DFT results

At the r²SCAN level, an O atom (bonded to 3 In; 3.12 Å from the defect) at an O vacancy holding one H (charge -1; as H on metal; the missing O was bonded to 4 In; nearest metals In at 2.0 Å, In at 2.3 Å, In at 2.3 Å, In at 2.3 Å and In at 3.6 Å) in amorphous ternary oxide containing indium and gallium in a mole ratio of 3 to 1 (remark: such values missed their lab check; a learned potential made the glass; it may ionize in a larger cell; metals trap two of the electrons, and in HSE06 such forms are almost never as stable as charge +1) shows a ¹⁷O quadrupole coupling constant (C_Q) of 4.52 MHz and a η (EFG) of 0.38.

According to HSE06 on r2SCAN geometries, an O atom (bonded to 1 In and 3 Zn at 1.90 to 2.15 Å) in amorphous In-Zn oxide (In:Zn = 1:2) (defect-free, quenched sample 7) (remark: such values missed their lab check; a learned potential made the glass) has a ¹⁷O quadrupole coupling constant (C_Q) of -1.69 MHz.

At the r²SCAN level, an O atom (bonded to 2 In and 1 Ga; 2.98 Å from the defect) at an O vacancy (charge 0; the missing O was bonded to 3 In and 1 Ga; nearest metals Ga at 1.7 Å, In at 1.9 Å, In at 2.4 Å, In at 2.9 Å and In at 3.5 Å) in amorphous In-Ga-Zn oxide (In:Ga:Zn = 10:1:1) (remark: such values missed their lab check; a learned potential made the glass; the sign means little, as η is near 1) shows a ¹⁷O quadrupole coupling constant (C_Q) of -2.97 MHz and a η (EFG) of 0.93.

According to LAK on r2SCAN geometries, an O atom (bonded to 1 Ga and 3 Zn; 3.94 Å from the defect) at interstitial H (charge -1; as a hydroxyl; nearest metals Zn at 2.5 Å, Zn at 2.5 Å, Zn at 2.8 Å, Zn at 2.9 Å and Ga at 3.0 Å) in amorphous ternary oxide containing gallium and zinc in a mole ratio of 1 to 5 (remark: such values missed their lab check; a learned potential made the glass; metals trap two of the electrons, and in HSE06 such forms are almost never as stable as charge +1; includes a lasting rearrangement of the glass) has a ¹⁷O quadrupole coupling constant (C_Q) of 2.34 MHz.

At the r²SCAN level, an O atom (bonded to 3 In; to 4 In without the defect; 2.73 Å from the defect) at an O vacancy (charge +2; the missing O was bonded to 3 In and 1 Zn; nearest metals Zn at 2.1 Å, In at 2.4 Å, In at 2.5 Å, In at 3.0 Å and Zn at 3.7 Å) in amorphous ternary oxide containing indium and zinc in a mole ratio of 2 to 1 (remark: such values missed their lab check; a learned potential made the glass; includes a lasting rearrangement of the glass) shows a ¹⁷O quadrupole coupling constant (C_Q) of 4.46 MHz and a η (EFG) of 0.33.

According to r²SCAN, an O atom (neighbours Ga at 1.87 Å (which has 4 O), Zn at 1.97 Å (4 O), Ga at 2.05 Å (4 O), Zn at 2.12 Å (4 O); 2.38 Å from the defect) at an O vacancy with one H 2.3 Å away (charge -1; as H on metal; the missing O was bonded to 2 In and 2 Zn; the metals nearest to the vacant site are Zn at 1.6 Å, In at 1.8 Å, Zn at 1.9 Å, In at 2.3 Å and Ga at 3.4 Å) in InGaZnO4 quenched into the amorphous state at 270 K ps⁻¹ (remark: such values missed their lab check; a learned potential made the glass; it may ionize in a larger cell; metals trap two of the electrons, and in HSE06 such forms are almost never as stable as charge +1; the sign means little, as η is near 1) has a ¹⁷O quadrupole coupling constant (C_Q) of 3.52 MHz and a η (EFG) of 0.94.

According to LAK on r2SCAN geometries, an O atom (bonded to 4 In; 2.61 Å from the defect) at an O vacancy holding one H (charge -1; as H on metal; the missing O was bonded to 4 In; nearest metals In at 1.5 Å, In at 2.1 Å, In at 2.2 Å, In at 2.5 Å and Zn at 3.7 Å) in amorphous phase of In-Ga-Zn-O with 5:1:6 cation stoichiometry (remark: such values missed their lab check; a learned potential made the glass; it may ionize in a larger cell; metals trap two of the electrons, and in HSE06 such forms are almost never as stable as charge +1) has a ¹⁷O quadrupole coupling constant (C_Q) of 2.29 MHz.

At the r²SCAN level, an O atom (bonded to 2 Ga and 2 Zn at 1.96 to 2.09 Å) in amorphous ternary oxide containing gallium and zinc in a mole ratio of 2 to 1 (defect-free, quenched sample 4) (remark: such values missed their lab check; a learned potential made the glass) shows a ¹⁷O quadrupole coupling constant (C_Q) of 1.95 MHz and a η (EFG) of 0.22.

According to LAK on r2SCAN geometries, an O atom (bonded to 1 In and 2 Ga; 3.04 Å from the defect) at an O vacancy holding one H (charge +1; as H on metal; the missing O was bonded to 2 In and 1 Ga; nearest metals In at 1.9 Å, In at 2.1 Å, Ga at 2.8 Å, Zn at 3.3 Å and Ga at 3.4 Å) in amorphous In-Ga-Zn oxide (In:Ga:Zn = 1:3:2) (remark: such values missed their lab check; a learned potential made the glass) has a ¹⁷O quadrupole coupling constant (C_Q) of 5.27 MHz.

At the HSE06 on r2SCAN geometries level, an O atom (bonded to 2 In and 1 Zn; 3.17 Å from the defect) at an O vacancy (charge +2; the missing O was bonded to 1 In, 1 Ga and 1 Zn; nearest metals Ga at 2.4 Å, Zn at 2.6 Å, In at 2.6 Å, Ga at 2.8 Å and Ga at 2.9 Å) in amorphous phase of In-Ga-Zn-O with 1:4:1 cation stoichiometry (remark: such values missed their lab check; a learned potential made the glass) shows a ¹⁷O quadrupole coupling constant (C_Q) of 5.00 MHz.

At the r²SCAN level, an O atom (bonded to 2 Ga and 1 Zn; 3.60 Å from the defect) at interstitial H (charge -1; as a hydroxyl; nearest metals Zn at 2.5 Å, Ga at 2.5 Å, Zn at 2.6 Å, Ga at 2.8 Å and Ga at 3.0 Å) in amorphous ternary oxide containing gallium and zinc in a mole ratio of 5 to 1 (remark: such values missed their lab check; a learned potential made the glass; metals trap two of the electrons) shows a ¹⁷O quadrupole coupling constant (C_Q) of 6.15 MHz and a η (EFG) of 0.59.

According to LAK on r2SCAN geometries, an O atom (bonded to 3 Zn; 3.55 Å from the defect) at interstitial H (charge -1; as a hydroxyl; nearest metals Zn at 2.4 Å, Zn at 2.4 Å, Zn at 2.6 Å, Zn at 2.7 Å and Zn at 3.2 Å) in amorphous Ga-Zn oxide (Ga:Zn = 1:1) (remark: such values missed their lab check; a learned potential made the glass; metals trap two of the electrons; includes a lasting rearrangement of the glass) has a ¹⁷O quadrupole coupling constant (C_Q) of 4.45 MHz.

At the HSE06 on r2SCAN geometries level, an O atom (bonded to 1 In and 3 Ga at 1.84 to 2.23 Å) in amorphous ternary oxide containing indium and gallium in a mole ratio of 1 to 1 (defect-free, quenched sample 8) (remark: such values missed their lab check; a learned potential made the glass) shows a ¹⁷O quadrupole coupling constant (C_Q) of 1.75 MHz.

According to r²SCAN, an O atom (bonded to 3 In at 2.02 to 2.10 Å) in amorphous phase of In-Ga-Zn-O with 3:2:1 cation stoichiometry (defect-free, quenched sample 7) (remark: such values missed their lab check; a learned potential made the glass) has a ¹⁷O quadrupole coupling constant (C_Q) of 5.36 MHz and a η (EFG) of 0.51.

According to HSE06 on r2SCAN geometries, an O atom (bonded to 2 In and 2 Zn; 2.47 Å from the defect) at interstitial H (charge -1; as H on metal; nearest metals Ga at 1.6 Å, Zn at 1.9 Å, Zn at 3.1 Å, In at 3.2 Å and In at 3.3 Å) in amorphous phase of In-Ga-Zn-O with 2:1:3 cation stoichiometry (remark: such values missed their lab check; a learned potential made the glass; usually not the lowest form at this charge; includes a lasting rearrangement of the glass) has a ¹⁷O quadrupole coupling constant (C_Q) of 2.34 MHz.

According to HSE06 on r2SCAN geometries, an O atom (bonded to 2 In and 2 Zn at 1.96 to 2.18 Å) in amorphous ternary oxide containing indium and zinc in a mole ratio of 1 to 3 (defect-free, quenched sample 6) (remark: such values missed their lab check; a learned potential made the glass) has a ¹⁷O quadrupole coupling constant (C_Q) of 1.24 MHz.

At the HSE06 on r2SCAN geometries level, an O atom (neighbours Ga at 1.77 Å (which has 4 O), Ga at 1.78 Å (4 O); 2.34 Å from the defect) at interstitial H (charge -1; as H on metal; nearest metals In at 1.7 Å, Ga at 2.3 Å, Ga at 2.7 Å, Ga at 2.9 Å and Ga at 3.0 Å) in amorphous ternary oxide containing indium and gallium in a mole ratio of 1 to 5 (remark: such values missed their lab check; a learned potential made the glass; usually not the lowest form at this charge; includes a lasting rearrangement of the glass; the sign means little, as η is near 1) shows a ¹⁷O quadrupole coupling constant (C_Q) of 4.95 MHz and a η (EFG) of 0.96.

According to LAK on r2SCAN geometries, an O atom (bonded to 3 In and 1 Zn; to 3 In without the defect; 3.18 Å from the defect) at interstitial H (charge -1; as H on metal; nearest metals In at 1.9 Å, In at 2.0 Å, Zn at 2.7 Å, In at 3.2 Å and In at 3.4 Å) in amorphous ternary oxide containing indium and zinc in a mole ratio of 5 to 1 (remark: such values missed their lab check; a learned potential made the glass; usually not the lowest form at this charge) has a ¹⁷O quadrupole coupling constant (C_Q) of -2.37 MHz.

According to r²SCAN, an O atom (bonded to 2 In and 1 Ga at 1.81 to 2.15 Å) in amorphous ternary oxide containing indium and gallium in a mole ratio of 1 to 2 (defect-free, quenched sample 6) (remark: such values missed their lab check; a learned potential made the glass) has a ¹⁷O quadrupole coupling constant (C_Q) of -4.05 MHz and a η (EFG) of 0.86.

According to r²SCAN, an O atom (bonded to 1 Ga and 3 Zn; 3.15 Å from the defect) at interstitial H (charge -1; as a hydroxyl; nearest metals Zn at 2.4 Å, Zn at 2.4 Å, Ga at 2.6 Å, In at 2.7 Å and Ga at 3.0 Å) in amorphous In-Ga-Zn oxide (In:Ga:Zn = 1:3:6) (remark: such values missed their lab check; a learned potential made the glass; metals trap two of the electrons, and in HSE06 such forms are almost never as stable as charge +1; includes a lasting rearrangement of the glass) has a ¹⁷O quadrupole coupling constant (C_Q) of -3.24 MHz and a η (EFG) of 0.32.

According to r²SCAN, an O atom (bonded to 3 Ga at 1.88 to 1.92 Å) in am-Ga2O3 (defect-free, quenched sample 7) (remark: such values missed their lab check; a learned potential made the glass) has a ¹⁷O quadrupole coupling constant (C_Q) of 6.39 MHz and a η (EFG) of 0.32.

According to LAK on r2SCAN geometries, an O atom (bonded to 4 In; 3.25 Å from the defect) at two interstitial H from a split H2 (charge 0; as one H on metal and a hydroxyl; the metals nearest to either H are In at 1.9 Å, In at 2.1 Å, In at 2.6 Å, In at 2.6 Å and In at 3.1 Å) in amorphous In2O3 (remark: such values missed their lab check; a learned potential made the glass; includes a lasting rearrangement of the glass) has a ¹⁷O quadrupole coupling constant (C_Q) of -2.09 MHz.

At the r²SCAN level, an O atom (bonded to 2 In and 1 Zn; 3.08 Å from the defect) at an O vacancy (charge +2; the missing O was bonded to 2 In and 2 Zn; nearest metals Zn at 2.4 Å, In at 2.6 Å, Zn at 2.6 Å, In at 2.7 Å and In at 3.3 Å) in amorphous In-Ga-Zn oxide (In:Ga:Zn = 5:1:3) (remark: such values missed their lab check; a learned potential made the glass; includes a lasting rearrangement of the glass) shows a ¹⁷O quadrupole coupling constant (C_Q) of 4.99 MHz and a η (EFG) of 0.39.

At the r²SCAN level, an O atom (bonded to 2 In and 1 Ga; 3.46 Å from the defect) at interstitial H (charge -1; as a hydroxyl; nearest metals Ga at 2.5 Å, In at 2.5 Å, In at 2.9 Å, In at 2.9 Å and Ga at 2.9 Å) in amorphous ternary oxide containing indium and gallium in a mole ratio of 2 to 1 (remark: such values missed their lab check; a learned potential made the glass; metals trap two of the electrons, and in HSE06 such forms are almost never as stable as charge +1; includes a lasting rearrangement of the glass) shows a ¹⁷O quadrupole coupling constant (C_Q) of 3.68 MHz and a η (EFG) of 0.23.

At the LAK on r2SCAN geometries level, an O atom (bonded to 1 In and 2 Ga; 3.89 Å from the defect) at interstitial H (charge +1; as a hydroxyl; nearest metals Zn at 2.5 Å, Zn at 2.5 Å, Ga at 2.5 Å, In at 2.7 Å and In at 3.2 Å) in amorphous In-Ga-Zn oxide (In:Ga:Zn = 2:1:2) (remark: such values missed their lab check; a learned potential made the glass) shows a ¹⁷O quadrupole coupling constant (C_Q) of 5.21 MHz.

At the r²SCAN level, an O atom (neighbours Zn at 1.88 Å (which has 3 O), Zn at 1.98 Å (4 O), Zn at 2.07 Å (4 O), In at 2.17 Å (6 O); 3.48 Å from the defect) at an O vacancy with one H 4.3 Å away (charge -1; as H on metal; the missing O was bonded to 2 In and 2 Zn; the metals nearest to the vacant site are In at 1.7 Å, Zn at 1.9 Å, Zn at 2.0 Å, Zn at 2.6 Å and Zn at 3.3 Å) in amorphous phase of In-Ga-Zn-O with 1:1:2 cation stoichiometry (remark: such values missed their lab check; a learned potential made the glass; it may ionize in a larger cell; metals trap two of the electrons, and in HSE06 such forms are almost never as stable as charge +1; includes a lasting rearrangement of the glass) shows a ¹⁷O quadrupole coupling constant (C_Q) of 1.94 MHz and a η (EFG) of 0.43.

According to LAK on r2SCAN geometries, an O atom (bonded to 4 Zn; 3.91 Å from the defect) at an O vacancy with one H 2.3 Å away (charge -1; as H on metal; the missing O was bonded to 1 In and 4 Zn; the metals nearest to the vacant site are Zn at 1.5 Å, Zn at 1.7 Å, Zn at 2.0 Å, Zn at 2.4 Å and In at 2.4 Å) in amorphous ternary oxide containing indium and zinc in a mole ratio of 1 to 5 (remark: such values missed their lab check; a learned potential made the glass; it may ionize in a larger cell; metals trap two of the electrons, and in HSE06 such forms are almost never as stable as charge +1) has a ¹⁷O quadrupole coupling constant (C_Q) of -1.87 MHz.